Calculated properties

Calculations on PdBi2 (Pa-3) with SevenNet-l3i5 (machine-learned potential) yield a formation energy of -0.20 eV/atom.